First-principles data

pristine Co(0001), surface Co atom (bonded to 9 Co, and to 2 C of the adsorbate; 0.1 Å above the adsorbate-free surface's top heavy atom) beside intact adsorbed CoCp2, surface concentration Γ = 1.19 nm⁻² by r2SCAN ΔSCF on r2SCAN+rVV10 geometries (remark: its lab check passed, but had no case like this; partly dissociated, with a bond stretched by over 18%; its calibration, in a metal, may not carry over; at best metastable, as a reacted form is lower; about the mean of a spin-split line) => core-level Co 2p3/2 binding energy (from the Fermi level, calibrated to one measured line) 778.29 eV
pristine Mo(110), Co atom (bonded to H and 4 C, and to 3 Mo of the surface) of intact adsorbed dicobalt hexacarbonyl tert-butylacetylene, surface concentration Γ = 0.65 nm⁻² by r2SCAN ΔSCF on r2SCAN+rVV10 geometries (remark: its lab check passed, but had no case like this; partly dissociated, with a bond stretched by over 18%; its calibration, in a metal, may not carry over; less sure for a transition metal in a compound) => core-level Co 2p3/2 binding energy (from the Fermi level, calibrated to one measured line) 779.26 eV